DFT results

Sr5Se4Te (space group Immm, No. 71) / GW (G0W0 from HSE06) / calculated direct gap E_g,dir: 3.614 eV